Simulation summary

Sn2GePb5 in Pm, +3% biaxial strain in the (001) plane; hybrid DFT (HSE06); volume: 39.2 Å³/atom
Hf4N3O in Cmmm; r2SCAN+SOC; volume: 11.6 Å³/atom
CdGa2O4 spinel; BEEF-vdW; volume: 12.1 Å³/atom
Cd5Sn3Se8 in R-3m, biaxially strained by +3% in the (0001) plane; DFT (LDA); volume: 24.0 Å³/atom